Simulation summary

With PBEsol, we obtain for lithium nitrate (LiNO3) [R32, no. 155] a V/N of 10.1 Å³ per atom.